First-principles data

* underdense amorphous InGaZnO$_4$ of density 5.24 g/cm³, O vacancy holding one H (charge 0; as H on metal; the missing O was bonded to 1 Ga and 2 Zn; nearest metals Ga at 1.7 Å, Zn at 1.8 Å, Zn at 1.8 Å, In at 3.1 Å and Zn at 3.5 Å): HSE06 (remark: not checked against measurements; a learned potential made the glass; it may ionize in a larger cell) energy relative to the average of the states with one more and one fewer electron (positive means this form is never stable) 1.33 eV